TlAs4O6Br (space group P6/mmm)
functional: vdW-DF3-opt2
formation energy: -1.22 eV/atom

20 nm Si layer doped with 1×10²¹ cm⁻³ As on a substrate doped with 1×10¹⁷ cm⁻³ B after annealing at 1250 °C for 0.02 s
functional: VASP (r2SCAN) with the Fermi model
drive-in: 11.4 nm
sheet resistance: 264 Ω/sq
slope at the junction: 1.14 nm/decade
active dopant at the surface: 19.3 10¹⁹ cm⁻³

InAs under +0.6% strain
functional: VASP (mBJ)
log10 of the direct electron Auger coefficient Cn: -27.15 cm⁶/s
log10 of the direct hole Auger coefficient Cp: -27.65 cm⁶/s
height of the lowest X or L valley: 1.04 eV

BN (boron nitride) (space group P3₁12, #151), (0001) slab
functional: r2SCAN+D4
surface energy: 0.17 J/m2

(10-14)-oriented Er₂NiBi₂ surface (space group R3m, #160)
functional: PET-MAD, on a structure that it relaxed and DFT didn't
adsorption energy of CH3 by a learned potential, which relaxed the structure: -0.07 eV

(100)-oriented defect chalcopyrite zinc indium selenide surface
functional: r2SCAN+rVV10
semilocal ionisation energy: 6.61 eV
semilocal electron affinity: 5.14 eV

GeO (germanium monoxide) (space group Pca2₁, #29), (010) slab
functional: r2SCAN+rVV10
semilocal ionisation energy: 5.12 eV
semilocal electron affinity: 2.98 eV

polar HfO₂ with an O_3c vacancy next to La and Mg (Δμ(O) = −2 eV)
functional: our DFT code (r2SCAN, Freysoldt)
depth of the first electron: 1.06 eV
optical depth of the first electron: 1.99 eV
correlation energy U: 0.891 eV
binding energy: 3.10 eV

yuanjiangite (AuSn), (10-10) slab
functional: DFT (PBE)
surface energy: 0.53 J/m2

(001)-oriented ThPS surface (space group P4/nmm, #129)
functional: r2SCAN meta-GGA
work function: 3.78 eV

NbNi4Ir (space group F-43m)
functional: DFT (PBE)
volume: 12.3 Å³/atom

BaLuSb (space group I4/mmm, #139), face: (0 0 1)
functional: r2SCAN+rVV10
mean surface energy of the equilibrium shape: 0.58 J/m²
share of the equilibrium shape on its main form of face: 45 %
flatness of the equilibrium shape: 1.95
elongation of the equilibrium shape: 1
formation energy of a 5 nm particle: -0.784 eV per atom
share of the equilibrium shape on {001}: 45 %

L12 LaPb3 (space group Pm-3m)
functional: DFT (PBE)
net magnetic moment: 0.00 μB/atom

LaIrSb (space group Pnma), (101) surface
functional: r2SCAN+rVV10
surface energy: 1.08 J/m2

GdOI (space group Pmmn)
functional: r2SCAN+rVV10
formation energy: -2.86 eV/atom

SrY₄S₅ (space group I4/mmm, #139)
functional: r2SCAN meta-GGA
formation energy: -2.26 eV/atom